First-principles data

PBEsol+DMFT run on ZrMn2Ga3 (No. 123) finished: calculated E_gap = 0.00 eV
HSE06 run on BaAgCrTe3 (No. 11), spin-polarized, FM finished: average electron effective mass = 0.76 mₑ